At the AMSET without the carriers' screening of phonons (r2SCAN's bands fitted to HSE06's, with spin-orbit coupling) level, LiCaN in Pnma shows a Fröhlich scattering fraction for holes in the impurity-free crystal at 900 K of 88 %, an AMSET peak σS² along the most favorable axis divided by σS² along the least favorable axis at equal p-type doping and 900 K of 2.2, a peak thermoelectric power factor (PF) for holes along the most favorable axis calculated with AMSET at 900 K of 4.2 μW/(cm K²), a σ (p = 10¹⁹ cm⁻³, 900 K, AMSET) of 1 S/cm and an AMSET carrier mobility at a p-type doping level of 10¹⁹ cm⁻³ and T = 900 K of 0.0 cm² V⁻¹ s⁻¹.
According to r2SCAN meta-GGA, LaAgTe2 in P3m1 has a crystallographic density D$_{x}$ of 6.05 g/cm^3, an E$_{hull}$ (compound itself excluded from the hull) of 44 meV per atom and a cohesive energy E$_{c}$ of 4.02 eV per atom.
According to r2SCAN, for the best-conducting or the mean polarisation, 1T-PtSe$_{2}$ (remark: above a zero of ε1 at 0.31 eV that is too damped to count) has an E$_{pl}$ of the lowest plasmon mode (best-conducting or average polarization) of 21.77 eV.
At the r2SCAN+U level, GaCrO$_{3}$ in C2/c shows a total magnetic moment per atom of 0.0 μ_B/atom.
According to r2SCAN, with independent particles, NdCrB$_{4}$ in Pbam has a film extinction coefficient at 365 nm of 2.17 and a real part of the film's complex refractive index at 365 nm of 2.81.
At the r2SCAN+rVV10 level, AgInSeS in I2$_{1}$2$_{1}$2$_{1}$ shows a volume of 26 Å³ per atom.
At the r2SCAN, of the electrons alone, at long wavelengths level, Ba$_{4}$Zr$_{3}$O$_{10}$ in I4/mmm shows a double refraction of 0.011 and a refractive index of 2.079.
At the r2SCAN+DMFT at 600 K with J = 0.2 eV and a fixed double counting level, FeNi$_{7}$ in Fm$\bar{3}$m (j: 0.2, double counting: fixed, bands: r2scan, kelvin: 600) shows a change in resistivity ρ on lowering the assumed scattering rate from Γ to Γ/10 of 51 %.
According to HSE06 hybrid DFT, ilmenite-type MgSnO$_{3}$ has a HSE06 BTE lattice thermal conductivity κ$_{L}$ in the best-conducting direction at 300 K of 13.22 W/mK.
According to r2SCAN meta-GGA, NaY$_{2}$Te$_{3}$ in Immm has a crystallographic density D$_{x}$ of 5.35 g/cm^3, an E$_{hull}$ (compound itself excluded from the hull) of 17 meV per atom, a cohesive energy E$_{c}$ of 4.25 eV per atom and an electronic DOS g(E$_{F}$) of 0.36 per eV per atom.
At the r2SCAN meta-GGA level, NaCl-type PmN (remark: 4f moments left out) shows a total magnetic moment per atom of 0.0 μ_B/atom.
According to r2SCAN meta-GGA, In3Se4 in R-3m has a r2SCAN resistivity of a square wire of width 8 nm at 300 K, including any spin-orbit correction of 93.9 μΩ cm, a Drude transport lifetime τ$_{tr}$ at T = 300 K of 4.49 fs, a ρ$_{ph}$(77 K) from Ziman's formula (r2SCAN, with any SOC correction) of 22.60 μΩ cm, a Drude plasma frequency calculated with r2SCAN of 3.31 eV, a temperature coefficient of the phonon-limited resistivity at 300 K (r2SCAN, with any spin-orbit correction) of 0.340 % per K and a maximum-to-minimum directional resistivity ratio from r2SCAN with any spin-orbit coupling correction of 7.47.